Computed values

r2SCAN+D3(BJ)-ATM gives the Br$_\text{S}$ defect (site 2 of 6) in rhombohedral Zn$_5$Hg$_2$S$_6$Te (space group R3m) (1/18 substitution) (remark: doubtful: it includes the strain energy of another functional's geometry) a substitution energy of 0.45 eV.
DFT-r2SCAN predicts that the Zn$_\text{Pd}$ defect in hexagonal Ni$_2$PdCo (space group P-6m2) (1/9 substitution) has a substitution energy of -1.06 eV.
r2SCAN+rVV10 gives the N$_\text{S}$ defect (site 1 of 3) in triclinic SnHfS$_3$Se (space group P-1) (1/12 substitution) a substitution energy of 2.98 eV.
DFT-HSE06 gives the Hf$_\text{Ti}$ defect (11-fold site) in trigonal Ti$_2$As (space group P31m) (1/18 substitution) a substitution energy of 0.03 eV.
rMS-RPBEl gives the Ga$_\text{Sb}$ defect in hexagonal InPd$_2$Sb (space group P-6m2) (1/8 substitution) (remark: doubtful) a substitution energy of 0.17 eV.
DFT-HSE06 gives the Ni$_\text{Ru}$ defect in monoclinic RuLa$_2$Ca$_2$ (space group P2/m) (1/6 substitution) (remark: doubtful: it includes the strain energy of another functional's geometry) a substitution energy of 0.15 eV.
DFT-r2SCAN predicts that Ge substituting for Al in NiCu2Al (space group P4/mmm) (1 in 8) has a substitution energy of 0.96 eV.
DFT-PBEsol gives Zr substituting for Ti in TiNb2Ga2 (space group P4/mbm) (1 in 6) a substitution energy of -0.10 eV.
DFT-PBEsol predicts that the Ti$_\text{Hf}$ defect in tetragonal AlHf$_4$P (space group I422) (1/16 substitution) has a substitution energy of 0.23 eV.
DFT-HSE06 predicts that the Pt$_\text{Cu}$ defect (site 2 of 2) in orthorhombic copper selenophosphate (Cu$_3$PSe$_4$) (space group Pmn2$_1$) (1/12 substitution) (remark: doubtful: it includes the strain energy of another functional's geometry) has a substitution energy of 1.49 eV.
revTPSS gives the Hf$_\text{Nb}$ defect in cation-ordered rock-salt lithium orthoniobate (1/4 substitution) (remark: doubtful: it includes the strain energy of another functional's geometry) a substitution energy of 0.09 eV.
DFT-HSE06 predicts that the As$_\text{P}$ defect in tetragonal ZnPd$_5$P (space group P4/mmm) (1/4 substitution) has a substitution energy of 0.54 eV.